We ran PET-OMat-S (machine-learned potential) on NbAu (P4/mmm) and found that its volume is 17.7 Å³/atom.
We ran DFT (PBEsol) on ordered Ge0.5Si2.5N4 (No. 82) (remark: without LO-TO splitting) and found that its top optical phonon is 936 cm-1.
When ordered RbMg0.5Cd0.5F3 (No. 225) (-1% biaxial strain in the (001) plane) is calculated with HSE06 hybrid DFT, the mean electron mass is 0.53 m_e.
We ran evGW0@r²SCAN on InPS (C2/m) and found that its computed smallest direct gap is 2.198 eV.
When GePb2 (No. 164) is calculated with r2SCAN meta-GGA, the volume is 28.9 Å³/atom.
We ran WC on LaLuSbBi (No. 160) and found that its computed band gap is 0.00 eV.
When C6H6IP (No. 11) (at 1 GPa) is calculated with r²SCAN+D3(BJ)-ATM, the hole mass (harmonic mean over directions) is 1.985 m_e.
We ran DFT (PBEsol) on Cd7STe6 (No. 119) and found that its energy of formation is -0.40 eV/atom.
When Mn3Co3Al5Ge (No. 35) is calculated with r2SCAN meta-GGA, the net moment is 0.63 μB/atom.
When CrNi3As2 (No. 72) is calculated with DFT (PBEsol), the density of states within about 0.4 eV of the Fermi level is 0.909 states/eV per atom, the spin polarisation near the Fermi level is -1.16 % and the largest spin moment on one atom is 0.229 μB.
When CoPt2Ni9 (No. 164) (+1% biaxial strain in the (0001) plane) is calculated with SOGGA11, the net moment is 0.66 μB/atom.
We ran r²SCAN+D3(BJ) on C16H8Br2N2O2 (No. 14) and found that its energy of formation is -0.15 eV/atom.
We ran DFT (PBEsol) on MoIrNi (No. 11) and found that its bulk modulus is 304 GPa.
We ran HSE06 hybrid DFT on AlCrRh4Ga2 (No. 123) and found that its density of states within about 0.4 eV of the Fermi level is 0.338 states/eV per atom and its largest spin moment on one atom is 3.360 μB.
We ran HSE03 on LaCoAl6 (No. 123) and found that its bulk modulus is 91 GPa.
We ran DFT-LDA on CaNiO (No. 131) and found that its elastic constant C44 is 40.36 GPa, its Poisson's ratio (Hill average) is 0.296, its longitudinal speed of sound in a polycrystal is 6.397 km/s, its transverse speed of sound in a polycrystal is 3.445 km/s and its elastic Debye temperature is 479.3 K.
We ran rVV10 on Mg2ZrGeN4 (No. 10) and found that its computed smallest direct gap is 0.681 eV.
We ran B3PW91 on Sr2CoZnO2S2 (No. 156) and found that its computed band gap is 3.08 eV.
We ran SCAN on PtAgCuAl (Pmmm) and found that its computed band gap is 0.00 eV.
When CaGd3Cd12 (No. 187) is calculated with r2SCAN meta-GGA, the energy of formation is -0.29 eV/atom.
We ran DFT (PBEsol) on Hf2Mo2C3 (No. 166) and found that its energy of formation is -0.32 eV/atom.
We ran EAM (force field) on Fe2CoPd9 (No. 123) and found that its volume is 14.0 Å³/atom.
We ran HSE06 hybrid DFT on RuCo4Ni5 (No. 156) (remark: doubtful: it includes the strain energy of another functional's geometry) and found that its energy of formation is 0.05 eV/atom.
When Sr2PdAuIn4 (No. 38) is calculated with DFT (PBEsol), the volume is 24.4 Å³/atom.